[PBE0-D4//rev-vdW-DF2] solid Cu4(C3F5O2)4 (C3F5O2 has SMILES O=C([O-])C(F)(F)C(F)(F)F), molecular crystal, space group P-1, 2 formula units per primitive cell, an ordered model of a disordered crystal (remark: the same calculation in rev-vdW-DF2 missed its lab check on differences between like compounds; melting and decomposition are ignored; this method overstates metal-organics' vapor pressures, on average over tenfold; the crystal's bond lengths may be wrong, to judge by measurements; a very soft mode may overstate the entropy and pressure): log₁₀[p_vap(25 °C)/Pa] = -5.1, log₁₀[p_vap(100 °C)/Pa] = 0.0, log₁₀[p_vap(150 °C)/Pa] = 2.4, log₁₀[p_vap(200 °C)/Pa] = 4.3, temperature at which the vapour pressure of the solid reaches 1 Torr = 416 K
[PBE0-D4//rev-vdW-DF2] solid Zn(C11H25NPSe)2 (C11H25NPSe has SMILES CC(C)N=P([Se-])(C(C)(C)C)C(C)(C)C), molecular crystal, space group P21 (remark: the same calculation in rev-vdW-DF2 missed its lab check on differences between like compounds; melting and decomposition are ignored; this method overstates metal-organics' vapor pressures, on average over tenfold): log₁₀[p_vap(25 °C)/Pa] = -5.1, log₁₀[p_vap(200 °C)/Pa] = 3.0, log₁₀[p_vap(250 °C)/Pa] = 4.4, log₁₀[p_vap(300 °C)/Pa] = 5.4, temperature at which the vapour pressure of the solid reaches 1 Torr = 443 K
[rev-vdW-DF2] crystalline BiBr3, molecular crystal, space group P21/c, 4 formula units per primitive cell (remark: this method missed its lab check on differences between like compounds; melting and decomposition are ignored; the crystal's bond lengths may be wrong, to judge by measurements; the molecule's bonding changes as it leaves the crystal; this functional's sublimation energies depend on the pseudopotentials): log₁₀[p_vap(25 °C)/Pa] = -7.0, log₁₀[p_vap(200 °C)/Pa] = 1.1, log₁₀[p_vap(250 °C)/Pa] = 2.3, log₁₀[p_vap(300 °C)/Pa] = 3.4, temperature at which the vapour pressure of the solid reaches 1 Torr = 514 K
[PBE0-D4//rev-vdW-DF2] solid Fe(C6H5O)(C5H5) (C6H5O has SMILES [O-]C=C1C=CC=C1), molecular crystal, space group P212121, 4 formula units per primitive cell (remark: the same calculation in rev-vdW-DF2 missed its lab check on differences between like compounds; melting and decomposition are ignored; this method overstates metal-organics' vapor pressures, on average over tenfold): log₁₀[p_vap(25 °C)/Pa] = 1.3, log₁₀[p_vap(75 °C)/Pa] = 3.4, log₁₀[p_vap(125 °C)/Pa] = 4.9, temperature at which the vapour pressure of the solid reaches 1 Torr = 316 K
[r2SCAN+rVV10//rev-vdW-DF2] solid Al2(C7H10F6NO2)2(Me)4 (C7H10F6NO2 has SMILES COCCNCC([O-])(C(F)(F)F)C(F)(F)F), molecular crystal, space group P21/c, 2 formula units per primitive cell, hypothetical packing copied from the In analogue (remark: the same calculation in rev-vdW-DF2 missed its lab check on differences between like compounds; melting and decomposition are ignored): log₁₀[p_vap(0 °C)/Pa] = -4.0, log₁₀[p_vap(25 °C)/Pa] = -2.1, log₁₀[p_vap(50 °C)/Pa] = -0.5, log₁₀[p_vap(100 °C)/Pa] = 2.0, temperature at which the vapour pressure of the solid reaches 1 Torr = 376 K
[r2SCAN+rVV10//rev-vdW-DF2] crystalline Si2Br6, molecular crystal, space group C2/m, 1 formula unit per primitive cell (remark: the same calculation in rev-vdW-DF2 missed its lab check on differences between like compounds; melting and decomposition are ignored): log₁₀[p_vap(25 °C)/Pa] = 0.8, log₁₀[p_vap(75 °C)/Pa] = 2.8, log₁₀[p_vap(125 °C)/Pa] = 4.2, temperature at which the vapour pressure of the solid reaches 1 Torr = 329 K
[PBE0-D4//rev-vdW-DF2] solid Ga2(C8H15N2)2(Et)4 (C8H15N2 has SMILES CCC(C)N=C1CCC[N-]1), molecular crystal, space group P21/c, 2 formula units per primitive cell, hypothetical packing copied from the Al analogue (remark: the same calculation in rev-vdW-DF2 missed its lab check on differences between like compounds; melting and decomposition are ignored; this method overstates metal-organics' vapor pressures, on average over tenfold): log₁₀[p_vap(25 °C)/Pa] = -1.3, log₁₀[p_vap(75 °C)/Pa] = 1.5, log₁₀[p_vap(125 °C)/Pa] = 3.6, log₁₀[p_vap(175 °C)/Pa] = 5.2, temperature at which the vapour pressure of the solid reaches 1 Torr = 361 K
[r2SCAN-D4//rev-vdW-DF2] solid Cu(C13H25N2)(C8H18Si2) (C13H25N2 has SMILES CC(=CC(C)=NCC(C)C)[N-]CC(C)C, C8H18Si2 has SMILES C[Si](C)(C)C#C[Si](C)(C)C), molecular crystal, space group P-1, 2 formula units per primitive cell (remark: the same calculation in rev-vdW-DF2 missed its lab check on differences between like compounds; melting and decomposition are ignored; this method overstates metal-organics' vapor pressures, on average over tenfold; a very soft mode may overstate the entropy and pressure): log₁₀[p_vap(25 °C)/Pa] = -2.6, log₁₀[p_vap(100 °C)/Pa] = 1.8, log₁₀[p_vap(150 °C)/Pa] = 3.8, log₁₀[p_vap(200 °C)/Pa] = 5.4, temperature at which the vapour pressure of the solid reaches 1 Torr = 380 K
[PBE0-D4//rev-vdW-DF2] Ga(C7H13N)Cl2H in the solid state (where C7H13N has the SMILES string C1CN2CCC1CC2), molecular crystal, space group Pbcm, 4 formula units per primitive cell (remark: the same calculation in rev-vdW-DF2 missed its lab check on differences between like compounds; melting and decomposition are ignored; this method overstates metal-organics' vapor pressures, on average over tenfold): log₁₀[p_vap(25 °C)/Pa] = -2.8, log₁₀[p_vap(100 °C)/Pa] = 0.7, log₁₀[p_vap(150 °C)/Pa] = 2.4, log₁₀[p_vap(200 °C)/Pa] = 3.7, temperature at which the vapour pressure of the solid reaches 1 Torr = 414 K
[r2SCAN+rVV10//rev-vdW-DF2] solid Zn4(OCH2tBu)4(Et)4, molecular crystal, space group P42/n, 2 formula units per primitive cell (remark: the same calculation in rev-vdW-DF2 missed its lab check on differences between like compounds; melting and decomposition are ignored; a very soft mode may overstate the entropy and pressure): log₁₀[p_vap(25 °C)/Pa] = -11.9, log₁₀[p_vap(175 °C)/Pa] = -1.9, log₁₀[p_vap(225 °C)/Pa] = 0.1, log₁₀[p_vap(275 °C)/Pa] = 1.7, temperature at which the vapour pressure of the solid reaches 1 Torr = 562 K
[PBE0-D4//rev-vdW-DF2] solid Ga2(mmp)2Cl4, molecular crystal, space group P21/c, 2 formula units per primitive cell (remark: the same calculation in rev-vdW-DF2 missed its lab check on differences between like compounds; melting and decomposition are ignored; this method overstates metal-organics' vapor pressures, on average over tenfold): log₁₀[p_vap(25 °C)/Pa] = -4.9, log₁₀[p_vap(150 °C)/Pa] = 1.8, log₁₀[p_vap(200 °C)/Pa] = 3.4, log₁₀[p_vap(250 °C)/Pa] = 4.7, temperature at which the vapour pressure of the solid reaches 1 Torr = 433 K
[PBE0-D4//rev-vdW-DF2] solid Cu2(C10H21N2)2 (C10H21N2 has SMILES CCC(C)N=C(C)[N-]C(C)CC), molecular crystal, space group C2/c, 2 formula units per primitive cell, an ordered model of a disordered crystal (remark: the same calculation in rev-vdW-DF2 missed its lab check on differences between like compounds; melting and decomposition are ignored; this method overstates metal-organics' vapor pressures, on average over tenfold; the crystal's structure is less sure, from a coarse mesh; a very soft mode may overstate the entropy and pressure): log₁₀[p_vap(25 °C)/Pa] = -2.0, log₁₀[p_vap(125 °C)/Pa] = 3.0, log₁₀[p_vap(175 °C)/Pa] = 4.7, log₁₀[p_vap(225 °C)/Pa] = 6.0, temperature at which the vapour pressure of the solid reaches 1 Torr = 376 K